First-principles data

Formula, Symmetry, Method, Remark, "E_mix (ref. NaH and RbH, both Fm-3m) [meV/atom]"
ordered Rb0.5Na0.5H, "P4/mmm, no. 123", PBEsol+D3(BJ), doubtful: the cell and its end members may not have kept one structure, 111.4